First-principles data

[PBE+D3(BJ)] ZnI₂O₆ (P3), neutral lithium interstitial (Liᵢ), 27-atom supercell, referenced to the pure elements: formation energy = -1.8 eV
[r²SCAN] NaMgF3 (Pnma), (001) surface, 8.0 Å film: surface energy = 0.8 J/m²
[r²SCAN] SnGe₃ (Cm): density of states within about 0.4 eV of the Fermi level = 0.069 states/eV per atom
[PBE] Nb₂LiNaO₆ (R3), mercury replacing lithium (Hg_Li), substitution level 1/4: lattice constant a = 5.511 Å, lattice constant c = 14.04 Å, mean distance from the doped site to its 6 nearest neighbours = 2.635 Å, change in volume per atom = 4.242 %
[PBE] NiCoFe₂(001) surface (Cmcm), d_slab = 4.1 Å: work function = 4.8 eV
[LDA] GaAlN2 (P3m1), C substituting for N (next to 1 Al and 3 Ga), 1 in 18 (remark: doubtful: it includes the strain energy of another functional's geometry): substitution energy = 4.7 eV
[LDA] Mo₂WTaS₈ (Pmm2), iodine replacing sulfur (I_S) (next to 1 Mo and 2 W), substitution level 1/16 (remark: doubtful: it includes the strain energy of another functional's geometry): substitution energy = 1.2 eV
[HSE06] α-NaS(101̄0) surface, d_slab = 4.4 Å: ionization energy = 4.2 eV